DFT results

crystal	space group	theory	result
C<sub>30</sub>H<sub>16</sub>Cl<sub>2</sub>CuN<sub>4</sub>O<sub>4</sub>	P-1	r2SCAN+rVV10	⟨q<sub>Bader</sub>⟩(N) -1.32 e; ⟨q<sub>Bader</sub>⟩(H) 0.10 e; ⟨q<sub>Bader</sub>⟩(Cu) 1.07 e; ⟨q<sub>Bader</sub>⟩(C) 0.29 e; ⟨q<sub>Bader</sub>⟩(O) -1.19 e; ⟨q<sub>Bader</sub>⟩(Cl) -0.64 e
YTi<sub>2</sub>Co<sub>3</sub>	P4/mmm	r2SCAN + SOC	MAE density -0.43 MJ/m³; magnetocrystalline anisotropy (MCA) -0.081 meV per magnetic atom; spin-only saturation magnetization μ₀M_s 0.29 T